Calculations on an O atom (neighbours Ga at 1.89 Å (which has 5 O), In at 2.18 Å (6 O), In at 2.24 Å (5 O), In at 2.26 Å (6 O); 3.58 Å from the defect) at an O vacancy holding one H (charge 0; as H on metal; the missing O was bonded to 2 In and 2 Ga; nearest metals In at 1.8 Å, Ga at 2.1 Å, In at 2.5 Å, Ga at 2.9 Å and In at 3.0 Å) in non-crystalline In-Ga oxide of metal composition In:Ga = 2:1 with HSE06 on r²SCAN geometries (remark: a learned potential made the glass; it may ionize in a larger cell; this form is never the stable one in HSE06) yield a local s spin magnetization inside the PAW sphere of 0.006 electrons and a p-projected spin density integrated over the atomic PAW sphere of 0.046 electrons. Calculations on CO precursor or reactant on an unpassivated monoclinic WO3(001) surface (associative (non-dissociative) adsorption at 0.92 nm⁻²) with r²SCAN+rVV10 yield a surface distortion energy of 0.09 eV, a deformation energy of the adsorbate of 0.00 eV, an interaction term of the adsorption energy, with adsorbate and surface in their deformed geometries of -0.69 eV, a change in nonlocal dispersion energy on adsorption of -0.16 eV, a change in zero-point vibrational energy on adsorption of 0.06 eV and a highest harmonic wavenumber of the adsorbate of 2253 cm^-1. With harmonic transition-state theory on rev-vdW-DF2, we obtain for *CH3CC → *CH2CC + *H on the Co/Si-terminated CoSi2(110) facet (remark: this method missed its lab check on barriers) a log10 of the forward rate constant in s⁻¹ at 200 °C of 1.0, a log10 of the forward rate constant in s⁻¹ at 300 °C of 3.0, a log10 of the forward rate constant in s⁻¹ at 400 °C of 4.4 and a 300 °C reverse rate constant per site at unit coverages, log10(k/s⁻¹) of 5.9. With r2SCAN, we obtain for an O atom (bonded to 3 Ga; 2.45 Å from the defect) at an O vacancy holding one H (charge +1; as H on metal; the missing O was bonded to 3 Ga; nearest metals Ga at 1.6 Å, Ga at 2.0 Å, Ga at 3.0 Å, Ga at 3.1 Å and Zn at 3.3 Å) in amorphous Ga-Zn oxide (Ga:Zn = 5:1) (remark: such values missed their lab check; a learned potential made the glass; includes a lasting rearrangement of the glass) a NQCC C_Q for ¹⁷O of 5.50 MHz and a quadrupolar asymmetry of 0.78. With HSE06 on r²SCAN geometries, we obtain for Zn2SnO4 (P4122) with 6.25% Al substitution for Zn (1.5×10²¹ cm⁻³) (ordered array of neutral impurities, 6 nearest-neighbor O, pure host's r2SCAN lattice, local symmetry 2, spin-orbit coupling neglected) (remark: not checked against measurements) an EF relative to the CB edge of 1.411 eV. Calculations on a Ga atom (bonded to 4 O; 3.77 Å from the defect) at an O vacancy (charge 0; the missing O was bonded to 1 In, 2 Ga and 1 Zn; nearest metals Ga at 1.5 Å, Zn at 1.7 Å, Ga at 2.3 Å, In at 2.3 Å and Ga at 3.5 Å) in a-InGaZnO (In:Ga:Zn = 1:4:1) with HSE06 on r²SCAN geometries (remark: such values missed their lab check; a learned potential made the glass) yield a ⁷¹Ga NMR quadrupolar coupling parameter C_Q of -16.2 MHz. Calculations on the reaction Ga-O + NH3 → Ga-NH2 + H-O of one molecule with one Ga-O bond in amorphous-phase InGaZnO4 (in the product, for one typical 1.84 Å Ga–O bond, with the attacked Ga bonded to 4 O and the leaving O to 2 Ga and 1 Zn at 115° and 122° to the bond) with r²SCAN+rVV10 (remark: a learned potential made the glass; other bonds change too; the attacked bond doesn't fully break) yield a distance between the attacked Ga and the leaving O of 2.01 Å, a d(Ga–N) between the attacked atom and the N from the molecule of 2.06 Å, a distance d(N–H) between the molecule's N and the H being transferred of 2.50 Å and a distance between the leaving O and the transferred H of 1.01 Å. With rev-vdW-DF2, we obtain for the TiSi2(131) surface step SiF2CH3(ad) → SiFCH3(ad) + F(ad) (Strukturbericht C54, Si/Ti-terminated, cell edges a < b < c) (remark: this method missed its lab check; a reactant or product has no intact minimum; further bonds break past the saddle) an Ea from the adsorbed reactant of 0.02 eV. Calculations on an O atom (in C4H12NO3Si; bonded to 2 O) of the adsorbed product of the step O-SiMe2(NMe2)* + O3 → O-SiMe(NMe2)(OOOMe)* (earlier: SiMe2(NMe2)2 binds at O-H and loses NMe2 as HNMe2) on low-cristobalite SiO2 (101) facet terminated by single silanols at 4.9/nm² (areal coverage of 0.61 per square nanometer) with r²SCAN ΔSCF on r²SCAN+rVV10 geometries (remark: not checked against measurements; the product may have lower forms) yield an initial-state part of the O 1s shift (relative to O bonded to 2 O in gaseous O3) of -4.83 eV. Calculations on CH4 on Si(111) terminated by one F atom per surface Si atom (associative (non-dissociative) adsorption at 0.87 nm⁻²) with r²SCAN+rVV10 (remark: not checked against measurements; an idealized termination) yield an adsorption energy E_ads (negative = exothermic) of -0.09 eV. Calculations on the second transition state in the aqueous cleavage of the Si-F bond of Si(OH)3-F by water (6 further explicit waters, in pure water, associative path; at this point: H transfer) with B3LYP-D4/C-PCM yield a Si–F distance to the leaving group of 1.730 Å and a modulus of the imaginary frequency ωi of 528 cm^-1. Calculations on an ordered monolayer of the phosphonic acid C18H39O3P (R-PO(OH)2 → RPO3H* + ½ H2, R = octadecyl) on clean Ru(0001) single-crystal surface (packing density 3.97 molecules/nm², 1 per supercell) with rev-vdW-DF2 (remark: this kind of calculation missed its lab check; such tilts were far too large) yield a chain tilt angle from the surface normal of 47 °. With RPBE-D3//r²SCAN+rVV10, we obtain for GaMe3 adsorbed on fluorinated monoclinic ZrO2(001), with 7.5 bridging F per nm² (associative (non-dissociative) adsorption at 0.93 nm⁻²) (remark: not checked against measurements) an adsorption energy E_ads (negative = exothermic) of -0.63 eV. Calculations on a regular Hf–O bond near the HfO2/In-terminated InAs(001) interface (3.2 Å into the amorphous HfO2 from interface 1, the upper cation-terminated (001) face of InAs against HfO2, total charge 0, reaction: among the atoms of Hf-O + H2, a step that breaks In-O, In-O, O-Hf, O-Hf, Hf-O and H-H and forms In-O, In-H, O-Hf, O-H, O-Hf, Hf-O and Hf-O) with r2SCAN (remark: one path at one site in one model; a more direct path may be much lower; not checked against measurements) yield an energy of the transition state with respect to the neutral site plus free H2 of 1.14 eV. Calculations on a free-standing 0.8 nm thick (100) film of CuAl2 in I4/mcm (8 atomic layers, both faces Al-terminated and cut 1.09 Å above the next Al layer, with 3.5 H atoms/nm² adsorbed in an ordered layer on the top face) with RPBE on rescaled r²SCAN geometries (remark: this method missed its lab check on elements' work functions) yield an average work function of the top and bottom surfaces of 4.49 eV. Calculations on a surface O atom (bonded to Al, and to Al of the adsorbate; 0.1 Å below the adsorbate-free surface's top heavy atom) beside intact adsorbed AlCl3 on AlN(10-10) with one OH on each surface Al atom and one H on each surface N atom (areal coverage of 1.08 per square nanometer) with r²SCAN+rVV10 (remark: the surface is metastable, as it has a lower form; a bond of the surface opens) yield an O-Al bond distance of 1.69 Å and an oxygen–aluminum bond distance to the adsorbate of 1.70 Å.